Computed values

[PET-OMat-S (machine-learned potential)] Ta2MoSi6 (Immm): ΔHf = -0.4 eV/atom